Calculated properties

## tetragonal Ni$_4$Cu$_3$Al (#139)
r2SCAN results
bulk modulus: 191 GPa

## cubic SrCu$_7$O$_{12}$ (#204)
r2SCAN results
bulk modulus: 193 GPa

## tetragonal Mg$_7$PdMo$_{16}$O$_{32}$ (#121)
r2SCAN+U results
bulk modulus: 155 GPa

## monoclinic MgV$_{47}$N$_{24}$ (#8)
r2SCAN results
bulk modulus: 281 GPa